DFT results

Formula; Space group; Theory; Result
NiOsO4; I41md; r2SCAN+U; "mass density 8.30 g/cc; total DOS at the Fermi energy 0.192 per eV per atom"
cubic MoCaF6; Fm-3m; hybrid DFT (HSE06); calculated electronic band gap 2.25 eV
hexagonal AuBiTe2; P63/mmc; r2SCAN+rVV10; calculated direct band gap 1.11 eV
monoclinic TaTlCl6; C2/c; rev-vdW-DF2; calculated direct band gap 2.60 eV
tetragonal CuYbP; I41md; DFT (r2SCAN); "mass density 8.40 g/cc; energy relative to competing phases 25 meV/atom; cohesive energy 4.12 eV per atom; total DOS at the Fermi energy 1.28 per eV per atom"
hexagonal AlNi2Si; P63/mmc; DFT (r2SCAN); "mass density 5.97 g/cc; energy relative to competing phases -6 meV/atom; cohesive energy 4.98 eV per atom; total DOS at the Fermi energy 0.27 per eV per atom"
Mg2Zn5Te7; I-4m2; DFT (r2SCAN); magnetization M 0.00 μB per atom
Li2RaTe2; I4/mmm; DFT (PBE); cell volume per atom 29.9 Å3/atom